Calculated properties

| Formula | Space group | Case | Functional | Remark | Net spin moment of the cell [μB] | Largest spin moment on one atom [μB] |
|---|---|---|---|---|---|---|
| ZrTiS4 | P-3m1 | Nb substituting for Zr, 1 in 4 | r2SCAN+D3(BJ) | doubtful | 0.125 | 0.050 |
| C | - | Li substituting for C in a sheet, 3.12% Li | r2SCAN+rVV10 | - | 3 | 0.314 |
| Nb₂YLaO₈ | C2 | substitutional Ti impurity at the Nb site (site 1 of 2), 1-in-4 replacement | PBEsol | - | 0.926 | 0.119 |
| AlBaBO₃F₂ | P6̄2c | substitutional La impurity at the Ba site, 25% La-doped | PBEsol | - | 0.920 | 0.398 |
| Pb2ZrTiO6 | I4mm | F substituting for O (site 2 of 3), 16.7% F | PBEsol | doubtful: the moment doesn't fit the electron count, so bands are partly filled on this k-mesh | 0.861 | 0.379 |
| NbNiSi | F-43m | Mn substituting for Nb, 1 in 8 | r2SCAN | - | 5.685 | 3.878 |
| GeSiO4 | I41md | In substituting for Ge, 1 in 6 | PBE | doubtful | 0.340 | 0.024 |
| Mn₂SrO₄ | C2/c | substitutional Ni impurity at the Mn site (site 1 of 2), 1-in-8 replacement | r2SCAN | - | 3 | 3.135 |
| GaInSSe | - | substitutional Mg impurity at the In site in a sheet, 1-in-9 replacement | BLYP+D3 | doubtful | 0.000 | 0.000 |
| SnC | P6₃mc | neutral Sn vacancy (site 2 of 2), 32-atom simulation cell | PBEsol | doubtful | 0.111 | 0.177 |
| Cu₄NH | P4̄2m | neutral H vacancy, +1.2% biaxial strain in the (001) plane, 24-atom supercell | vdW-DF2 | doubtful: it relaxed to a cell whose proportions differ from the given one's by over 8% | 0.003 | 0.000 |
| Sn₂SSe₃ | P3̄m1 | substitutional Cl impurity at the Se site (site 3 of 3), 5.56% Cl-doped | PBE+D3 | doubtful | 0.002 | 0.000 |
| Al₃ScO₆ | R3 | substitutional Ti impurity at the Sc site, 1-in-4 replacement | PBE | - | 1 | 0.868 |
| Ga₅InPAs₅ | Cm | neutral antisite P on the Ga sublattice (site 2 of 5), 36-atom simulation cell | PBE | doubtful | 0.227 | 0.022 |
| MoWSe₃Te | P3m1 | substitutional In impurity at the Mo site (next to 6 Se), 25% In-doped | r2SCAN+D3(BJ) | doubtful | 0.082 | 0.029 |
| Heusler FeCo₂Si | - | neutral Co vacancy, 32-atom simulation cell | LDA | - | 38.06 | 2.741 |
| CsCl-type CsBr | - | neutral Br self-interstitial, 32-atom simulation cell | PBE | - | 1 | 0.394 |
| Al₂InN₃ | Cmc2₁ | neutral Al vacancy (site 1 of 2), 24-atom simulation cell | PBE+D4 | - | 3 | 0.813 |
| AgO4I | I-42m | Te substituting for I, under -1% of biaxial strain in the (001) plane (on the ordered crystal's own axes), 25% Te | PBE | doubtful | 0.000 | 0.000 |
| Be₂KBO₃F₂ | R32 | substitutional As impurity at the O site, 1-in-12 replacement | PBE+D3(BJ) | - | 1 | 0.371 |
| Ge₃Si₃N₈ | R3 | neutral Si vacancy, 28-atom simulation cell | LDA | - | 3.999 | 0.474 |
| Mg₈S₇Se | P3m1 | neutral Mg vacancy (site 7 of 8), 48-atom simulation cell | AM05 | - | 1.915 | 0.455 |
| 2H-AlP | - | neutral Al vacancy, 36-atom simulation cell | PBEsol | doubtful: the moment doesn't fit the electron count, so bands are partly filled on this k-mesh | 1.141 | 0.223 |
| InGaSe2 | P-3m1 | Zn substituting for In, 1 in 8 | LDA | doubtful | 0.474 | 0.040 |